First-principles data

F-43m phase of GaAs with S-for-As substitution at 6.25% of the As positions (doping level 1.4×10²¹ cm⁻³), non-SOC calculation, ordered array of neutral impurities, host at its undoped r2SCAN lattice constants by LAK on r2SCAN geometries (remark: not checked against measurements) → energy of the L valley above the CBM (undoped) 0.276 eV, L-valley energy relative to the conduction band edge (doped minus undoped) 0.141 eV